Calculated properties

r2SCAN+rVV10 gives Ca₂PtN₂ (No. 139) a heat of formation of -0.89 eV/atom.

WC gives Al4P3N (P-43m) a heat of formation of -0.65 eV/atom.

rev-vdW-DF2 predicts that TlGa₃Al₂Sb₆ (No. 156) (remark: doubtful: it includes the strain energy of another functional's geometry) has a heat of formation of -0.07 eV/atom.

BEEF-vdW gives TlSrBr₃ (No. 161) a heat of formation of -1.86 eV/atom.

DFT-LDA gives HfSnS₄ (No. 65) (remark: doubtful: it includes the strain energy of another functional's geometry) a heat of formation of -0.97 eV/atom.

DFT (PBEsol) predicts that TaCo₂B₄ (No. 71) has a heat of formation of -0.59 eV/atom.

DFT (PBEsol) gives Ti₂TaIr (No. 131) a heat of formation of -0.56 eV/atom.

vdW-DF3-opt2 gives MgCd2Zn2Se5 (I-4m2) a heat of formation of -0.73 eV/atom.